DFT results

Al3Ni2 (P-3m1, no. 164), unsupported nanowire of diameter 0.84 nm with its axis along [0001], made, 20 atoms/cell, cell formula Al12Ni8
functional: RPBE on rescaled r²SCAN geometries
remark: this method missed its lab check on elements' work functions
work function Φ: 4.36 eV

the aqueous cleavage of the Si-C bond of Si(OH)-CH2 at a corner of the cage Si4(CH2)6, whose other corners bear H (a cluster model of SiC) by acid hydrolysis with H3O⁺, 3 further explicit waters, etchant at 1 mol/L, dissociative path
functional: r²SCAN-D4/SMD//B3LYP-D4
remark: this method missed its lab check; probably too high, as the hydronium must stay beside the bond
ΔG(separated reactants → reactant complex) at 25 °C: 24.7 kJ/mol
Gibbs energy of the first transition state relative to the separated reactants (Si-C breaks and 3 H transfers, 25 °C): 145.3 kJ/mol
G_rel of the intermediate (bond cleaved without replacement, T = 25 °C, isolated reactants as zero): 62.2 kJ/mol
ΔGPC relative to isolated reactants (T = 25 °C): -42.7 kJ/mol

a-InGaZnO (In:Ga:Zn = 1:2:1), O atom (bonded to 2 Ga at 1.79 to 1.87 Å), quenched structure 5, no defects
functional: DFT (r2SCAN)
remark: such values missed their lab check; a learned potential made the glass
C_Q(¹⁷O): -5.40 MHz
electric-field-gradient (EFG) asymmetry η: 0.81

C on O's site near the interface of amorphous SiO2 on amorphous InGaZnO4, 6.4 Å into the amorphous InGaZnO4 from interface 2
functional: TASK
remark: one site in one model; one charge is only metastable; the glass itself may hold the carrier; includes a wider rearrangement of the stack; an unsure charge correction; the same calculation in HSE06 missed its lab check
thermodynamic transition level ε(+5/+4) relative to the valence band maximum of amorphous InGaZnO4: -0.26 eV
thermodynamic transition level ε(+4/+3) relative to the valence band maximum of amorphous InGaZnO4: 2.81 eV